Computed values

An inhibitor layer of acetic acid (bound by AcOH → C2H3O2* + ½ H2) on clean Cu(111) (1.48 nm² surface unit cell, packing density 0.7 molecules/nm²) was studied in r²SCAN+rVV10, where its fraction of the surface shadowed by the molecules' van der Waals spheres equals 0.11, its maximum opening diameter equals 10.7 Å and its average layer height above the surface, taken at the molecules' uppermost atoms equals 4.5 Å. An inhibitor layer of (3-aminopropyl)triethoxysilane (bound by APTES + H* → SiC7H18NO2* + C2H6O) on amorphous SiO2 surface bearing 4.1 OH groups per nm² (1.45 nm² surface unit cell, packing density 0.7 molecules/nm²) was studied in r²SCAN+rVV10 (remark: one patch of a glass that a learned potential made; the slab has a lower form), where its fraction of the surface shadowed by the molecules' van der Waals spheres equals 0.41, its maximum opening diameter equals 7.9 Å and its average layer height above the surface, taken at the molecules' uppermost atoms equals 3.9 Å. Within r²SCAN+rVV10, an inhibitor layer of benzenethiol (bound by PhSH → C6H5* + S* + ½ H2) on clean W(110) (1.48 nm² surface unit cell, packing density 0.7 molecules/nm²) (remark: the first product reacted further; this form may be reached only by further steps) is found to have a fraction of the surface shadowed by the molecules' van der Waals spheres of 0.30, a maximum opening diameter of 8.3 Å and an average layer height above the surface, taken at the molecules' uppermost atoms of 2.8 Å.